## hexagonal W₂GaC (P6₃/mmc, no. 194), P = 1.5 GPa
DFT-r2SCAN results
softest optical mode frequency at q = 0 (negative if unstable): 60.72 1/cm

## cubic VRu₂Cd (Fm3̄m, no. 225), P = 10 GPa
DFT-r2SCAN results
softest optical mode frequency at q = 0 (negative if unstable): 143.4 1/cm

## orthorhombic TiRhPdCu (Pmmm, no. 47)
DFT-PBEsol results
softest optical mode frequency at q = 0 (negative if unstable): 142.7 1/cm
λ: 0.091
conduction-electron mean free path at 300 K: 28.33 nm

## tetragonal BeCu₂SiTe₄ (I4̄, no. 82)
DFT-r2SCAN results
softest optical mode frequency at q = 0 (negative if unstable): 64.81 1/cm
mean phonon thermal conductivity κph at a temperature of 300 K: 11.25 W/mK
lattice thermal conductivity perpendicular to the c axis at 300 K: 11.19 W/mK
lattice contribution to the c-axis thermal conductivity at 300 K: 11.39 W/mK
lattice thermal conductivity (κxx + κyy + κzz)/3 at 300 K with one isotope per element: 11.64 W/mK